| formula | symmetry | theory | result |
|---|---|---|---|
| Pd2Cu10AgAu11 | P4mm | r2SCAN | volumetric mass density 14.56 g/cc; E_hull (compound itself excluded from the hull) 29 meV per atom; cohesion energy 3.71 eV/atom; Fermi-level density of states 0.25 per eV per atom |
| Bi3Sb2Cl15 | Cc | r2SCAN+rVV10 | volumetric mass density 4.42 g/cc; E_hull (compound itself excluded from the hull) 14 meV per atom; cohesion energy 2.81 eV/atom |